defect complex V_O + 2 Cl near the heterointerface of an amorphous Al2O3 film on amorphous InGaZnO4 (a-InGaZnO4 side of interface 1, d = 0.2 Å) was studied in hybrid DFT (HSE06) (remark: one site in one model; not checked against measurements), where its E_bind(2 Cl) referenced to free atoms, positive for binding, q = +1 for both initial and final states equals 3.30 eV and its E_bind(2 Cl) referenced to free atoms, positive for binding, q = 0 for both initial and final states equals 4.36 eV.